Calculated properties

Within r²SCAN+rVV10, the reaction O-Ru(C5H5)(CO)2* + H2O → O-Ru(OH)(CO)2* + CpH (co-reactant's ligand exchange; following O-H* + RuCpEt(CO)2 → O-Ru(C5H5)(CO)2* + C2H6; the grafted Ru is bonded to one O of the surface) on α-cristobalite SiO2(101) with 4.9 single silanols per nm² (1.63 nm² cell) (remark: this method missed its lab check on barriers) is found to have an activation barrier (from the adsorbed state) of 1.71 eV, a transition-state energy (relative to the separated reactants) of 0.98 eV, a reverse barrier (from the adsorbed products) of 0.42 eV and an overall barrier (largest rise from any state to a later one, desorption included) of 3.13 eV.